Computed values

gas-phase reaction TeMe(hmds) → TeMe + hmds, hmds: bis(trimethylsilyl)amido / PBE0-D3(BJ) / Te-N distance to the leaving ligand in the reactant: 2.042 Å / total Wiberg-Mayer bond order to the leaving ligand: 0.89 / relaxed force constant of the bond that breaks: 265 N/m / Bader charge on the leaving ligand in the reactant: -0.45 e / electronic dissociation energy to unrelaxed fragments: 280 kJ/mol
gas-phase reaction TeH(NEtMe) → TeH + NEtMe / PBE0-D3(BJ) / Te-N distance to the leaving ligand in the reactant: 2.022 Å / total Wiberg-Mayer bond order to the leaving ligand: 0.92 / relaxed force constant of the bond that breaks: 245 N/m / Bader charge on the leaving ligand in the reactant: -0.41 e / electronic dissociation energy to unrelaxed fragments: 199 kJ/mol